Calculated properties

Calculations on LiMgGaF6 (P-31c) with DFT (r2SCAN) yield a theoretical density of 3.95 g/cc and an energy of cohesion of 4.55 eV atom⁻¹.